DD-RSH-CAM predicts that O vacancy in CaPt3O6 (space group Cmmm) (site 8p at 0.21 0.37 0) has a transition level ε(0/1-) measured from the VBM of 0.34 eV and a transition level ε(0/1-) measured down from the CBM of 0.88 eV.
HSE06 gives Co_{Si} in 3C-silicon carbide (space group F4̄3m, no. 216) a transition level ε(1+/0) measured from the VBM of 1.02 eV, a transition level ε(1+/0) measured down from the CBM of 1.21 eV, a transition level ε(0/1-) measured from the VBM of 1.40 eV, a transition level ε(0/1-) measured down from the CBM of 0.83 eV, a transition level ε(1-/2-) measured from the VBM of 1.89 eV and a transition level ε(1-/2-) measured down from the CBM of 0.34 eV.
r2SCAN+rVV10 with HSE06 band edges predicts that S_{Cl} in actinium chloride (AcCl₃) (space group P6₃/m, no. 176) has a transition level ε(3+/1+) measured from the VBM of 0.95 eV, a transition level ε(3+/1+) measured down from the CBM of 5.42 eV, a transition level ε(1+/0) measured from the VBM of 1.73 eV, a transition level ε(1+/0) measured down from the CBM of 4.64 eV, a transition level ε(0/1-) measured from the VBM of 2.55 eV and a transition level ε(0/1-) measured down from the CBM of 3.82 eV.
r2SCAN with HSE06 band edges predicts that Tl_{Pb} in tetragonal lead titanate (remark: further charges may be stable) has a transition level ε(1+/1-) measured from the VBM of 0.67 eV and a transition level ε(1+/1-) measured down from the CBM of 2.39 eV.